LDA+U gives BaSr2Zr3O9 [P-3m1] an electron effective mass m* of 0.47 m₀.

DFT (r2SCAN) predicts that Te-I (remark: doubtful: it relaxed to a cell whose proportions differ from the given one's by over 8%) has an incompressibility of 17 GPa. Measurements on it find a bulk modulus of 23 GPa (298 K, isothermal).

PET-OMat-S (machine-learned potential) gives ordered In0.5Ga0.5P0.5As0.5 [P-4m2, no. 115] (-1.2% biaxial strain in the (110) plane) (remark: without LO-TO splitting) an ω_max(Γ) of 332 1/cm.

DFT (PBEsol) predicts that Ga2S2Te [I4_1md, no. 109] (+2.4% biaxial strain in the (001) plane, other dimensions held) (remark: doubtful) has an electron effective mass m* of 0.43 m₀.

DFT (r2SCAN) predicts that B19 WIr (+2.25% shear strain between [001] and [010]) has a DOS within ~0.2 eV of EF of 0.593 states/eV per atom, an average vF of 5.933 10⁵ m/s, an elastic strain energy of 3.867 meV/atom and a shearing stress (τ) of 3.668 GPa.

MACE-MPA-0 (machine-learned potential) predicts that WN2 [P6_3/mmc, no. 194] has a ΔHf of -0.43 eV/atom.

DFT (PBEsol) predicts that Ga2Al3NP4 [Cm, no. 8] (-1.5% biaxial strain in the (100) plane, other dimensions held) has a calculated Eg of 0.95 eV.

PET-OMat-S (machine-learned potential) gives Mg6Zn2AlN [P4/mmm, no. 123] a lowest optical-branch frequency at the BZ center (negative for an imaginary mode) of -155.3 1/cm.